Computed values

According to r2SCAN meta-GGA, orthorhombic PaCo2SiC in Cmcm, no. 63 has an average Bader charge of Pa of 1.95 e, an average Bader charge of Co of -0.20 e, an average Bader charge of Si of -0.10 e and an average Bader charge of C of -1.45 e.
At the r2SCAN shifted to the HSE06 gap level, cubic potassium indium plutonium oxide K2InPuO6 in Fm-3m, no. 225 shows a photon energy at which the direct absorption coefficient reaches 10 μm⁻¹ of 2.93 eV, an optical absorption coefficient for vertical transitions at a wavelength of 589 nm of 0.00 per μm and an ideal PCE at 0.5 μm absorber thickness (direct transitions only) of 6.2 %.
According to r2SCAN meta-GGA, Y3Rh8Pt in R-3m has a ħω_p (intraband, unscreened) of 3.93 eV, a minimum unscreened ħω_p over polarizations of 3.36 eV, an energy of the lowest plasmon mode of 10.17 eV, a −ε_1/ε_2 at 633 nm of 0.46, an α_s (opaque sample) of 33 % and a visible transmittance T_vis at a film thickness of 10 nm of 19 %.
According to r2SCAN+rVV10, Cu2Ge3Te4 in C2/m has an effective mass of electrons of 0.19 mₑ.